Computed values

Measurements on CaS (Fm-3m) find a band gap of 4.4 eV.
Task: estimate the HSE06 hybrid DFT result for CaS (space group F-43m).
Answer: calculated band gap 4.64 eV